Calculated properties

compound & symmetry & method & result \\
\hline
MgMn₃P₃Sc₂ & Amm2, No. 38 & r²SCAN & calculated band gap 0.00 eV \\
KNi₂P₂ & C2/m, No. 12 & r²SCAN & volume 18.9 A^3/atom \\
Ca₂Ni₅O₈ & Immm, No. 71 & PBE+U & calculated band gap 0.00 eV \\
CoKS₂ & Cmcm, No. 63 & r²SCAN & volume 23.1 A^3/atom \\
BaCuS₅Th₂ & I4/mcm, No. 140 & HSE06 & calculated band gap 0.00 eV \\
BrCoI & P3m1, No. 156 & r²SCAN+U+rVV10 & maximum atomic magnetic moment μ_max 2.64 μ_B; magnetization 0.00 T; energy change from FM to the most stable non-FM ordering -3 meV per magnetic atom \\
FeKSe₂ & I4̄2d, No. 122 & r²SCAN+rVV10 & magnetic moment 0.00 μB/atom \\
BeMnSe₂ & I4̄2d, No. 122 & r²SCAN+rVV10 & magnetic moment 0.00 μB/atom \\